Computed values

Ga$_{6}$Se$_{5}$S, neutral vacant selenium site (site 4 of 5) in a sheet, 36-atom cell, μ$_{i}$ = μ$_{i}$(pure element); DFT-PBEsol; E$_{f}$: 2.62 eV
Y$_{2}$Au$_{3}$AgGa$_{4}$ intermetallic in P$\bar{4}$m2, neutral gold-on-yttrium antisite defect, 30-atom cell, μ$_{i}$ = μ$_{i}$(pure element); DFT-PBEsol; E$_{f}$: 3.37 eV
Ba$_{4}$SeTe$_{3}$ in Cmmm, neutral vacant barium site (next to 2 Se and 4 Te), 32-atom cell, μ$_{i}$ = μ$_{i}$(pure element); DFT (r2SCAN); E$_{f}$: 6.84 eV
W$_{2}$Ir$_{9}$Pt intermetallic in P4/mmm, neutral iridium-on-platinum antisite defect, 48-atom cell, μ$_{i}$ = μ$_{i}$(pure element); hybrid DFT (HSE06) (remark: doubtful: it includes the strain energy of another functional's geometry); E$_{f}$: 0.42 eV